DFT results

rhombohedral PbRe2O6 (lead rhenium oxide) [R-3m], Al atom occupying a Re lattice site (AlRe), 1 in every 6 substituted | DFT-PBE | lattice parameter a: 10.47 Å | unit-cell parameter c: 11.26 Å | average distance from the dopant site to its 6 nearest neighbors: 1.923 Å | relative change in mean atomic volume: -2.582 %
tetragonal Ti-Co-Ni-Al compound TiCoNiAl [P4mm], W atom occupying a Ti lattice site (WTi), 25% W substitution | DFT-PBE | lattice parameter a: 2.766 Å | unit-cell parameter c: 6.569 Å | average distance from the dopant site to its 14 nearest neighbors: 2.761 Å | relative change in mean atomic volume: -1.720 %
TiMoN2 [P-6], W substituting for Mo (site 1 of 3), 1 in 9 | DFT-PBE | lattice parameter a: 5.088 Å | unit-cell parameter c: 5.671 Å | average distance from the dopant site to its 6 nearest neighbors: 2.121 Å | relative change in mean atomic volume: 0.054 %
trigonal ordered MoS0.5Se1.5 [P3m1] | r2SCAN+D3(BJ) | lattice parameter a: 3.268 Å | unit-cell parameter c: 12.84 Å
rhombohedral Au-In-Sn compound Au2In3Sn [R-3m] | DFT-PBEsol | lattice parameter a: 4.643 Å | unit-cell parameter c: 45.58 Å | volumetric mass density: 10.03 g/cm3 | mean nearest-neighbour (NN) spacing: 2.832 Å | separation of the closest pair of atoms: 2.823 Å
Ga7Te10 [R32], Cl substituting for Te (site 2 of 5), 1 in 20 | DFT-PBE | lattice parameter a: 14.72 Å | unit-cell parameter c: 18.21 Å | average distance from the dopant site to its 2 nearest neighbors: 2.421 Å | relative change in mean atomic volume: 0.046 %
monoclinic Ga2AlAs2Sb [Cm] | DFT-PBE | lattice parameter a: 13.83 Å | cell length b: 4.176 Å | unit-cell parameter c: 5.893 Å
orthorhombic lanthanum aluminium oxide [Imma], Bi atom occupying a La lattice site (BiLa), 1 in every 8 substituted | DFT-PBEsol | lattice parameter a: 5.337 Å | cell length b: 7.534 Å | unit-cell parameter c: 5.365 Å | average distance from the dopant site to its 12 nearest neighbors: 2.680 Å | relative change in mean atomic volume: -0.024 %
Ti-Ga compound Ti2Ga, (10-10) slab, around 8 Å in thickness | DFT-PBEsol | lattice parameter a: 4.475 Å | cell length b: 5.387 Å | mean nearest-neighbour (NN) spacing: 2.571 Å | distance between the outermost atomic planes: 6.458 Å
ZnTiO2Cl2, S atom occupying a Cl lattice site (SCl) (next to 2 Ti) in a sheet, 1 in every 8 substituted | DFT-PBE | lattice parameter a: 3.376 Å | cell length b: 3.740 Å | distance between the outermost atomic planes: 5.457 Å | average distance from the dopant site to its 2 nearest neighbors: 2.484 Å | relative change in area per atom: 0.315 %
monoclinic In3Ga2AlP6 (indium gallium aluminum phosphide) [Cm], Zn atom occupying a Ga lattice site (ZnGa) (site 2 of 2), 1 in every 6 substituted | DFT-r2SCAN | lattice parameter a: 13.37 Å | cell length b: 4.013 Å | unit-cell parameter c: 11.34 Å | average distance from the dopant site to its 4 nearest neighbors: 2.405 Å | relative change in mean atomic volume: -0.198 %
triclinic Sc2YInAl2N6 [P1], C atom occupying a N lattice site (CN) (site 2 of 6), 5.56% C substitution | DFT-PBE | lattice parameter a: 5.165 Å | cell length b: 6.058 Å | unit-cell parameter c: 6.102 Å | average distance from the dopant site to its 4 nearest neighbors: 2.160 Å | relative change in mean atomic volume: 0.498 %